Crystal & Space group & Theory & Volume [Å³ per atom] \\
\hline
Heusler MgNi2In & Fm-3m & r2SCAN & 14.3 \\